Computed values

amorphous InGaZnO4 (cooled at 270 K/ps), O atom (bonded to 1 In and 2 Zn at 1.91 to 2.03 Å), defect-free, quenched sample 3
functional: r2SCAN meta-GGA
remark: such values missed their lab check; a learned potential made the glass
quadrupole coupling C_Q of ¹⁷O: 4.64 MHz
field-gradient asymmetry η: 0.66